{"formula": "AlAgSiSe4", "sg": "I-4, #82", "xc": "DFT-HSE06", "bulk modulus [GPa]": 35}
{"formula": "Cu2Au3", "sg": "Immm, #71", "xc": "DFT-PBEsol", "bulk modulus [GPa]": 166}
{"formula": "BaSrMgS2I2", "sg": "I4mm", "xc": "N12", "bulk modulus [GPa]": 32}
{"formula": "Ni2Ti3HfSi4", "sg": "Amm2, #38", "xc": "DFT-PBEsol", "bulk modulus [GPa]": 172}
{"formula": "GaIn2AlTeSeS2", "sg": "Pm, #6", "xc": "DFT-PBEsol", "bulk modulus [GPa]": 30}
{"formula": "Cd2NaKSb2", "sg": "P-3m1, #164", "xc": "DFT-PBEsol", "bulk modulus [GPa]": 25}
{"formula": "TaNb4N5", "sg": "Cm", "xc": "MACE-MPA-0 (machine-learned potential)", "bulk modulus [GPa]": 406}
{"formula": "Al6PAs2Sb3", "sg": "Cm", "xc": "MACE-MPA-0 (machine-learned potential)", "bulk modulus [GPa]": 64}
{"formula": "Li2SiSe3", "sg": "Cmc21", "xc": "DFT-PBEsol", "bulk modulus [GPa]": 32}
{"formula": "Cu2ZnBr4", "sg": "P-42m", "xc": "BLYP", "bulk modulus [GPa]": 25}
{"formula": "RhMg2Sr", "sg": "R3m, #160", "xc": "PET-MAD-S 1.6 (machine-learned potential)", "bulk modulus [GPa]": 39}
{"formula": "Nb3S", "sg": "Pm-3n, #223", "xc": "DFT-PBEsol", "bulk modulus [GPa]": 183}
{"formula": "PbBa2Br3I3", "sg": "P-62m, #189", "xc": "PET-OMat-S+D3(BJ) (machine-learned potential)", "bulk modulus [GPa]": 31}
{"formula": "SnIn2CdP4", "sg": "I-42m, #121", "xc": "DFT-r2SCAN", "bulk modulus [GPa]": 67}
{"formula": "AlZnV4C2", "sg": "P-6m2, #187", "xc": "PET-OMat-S (machine-learned potential)", "bulk modulus [GPa]": 155}
{"formula": "Ba2SrIn", "sg": "P4/mmm", "xc": "DFT-PBEsol", "bulk modulus [GPa]": 15}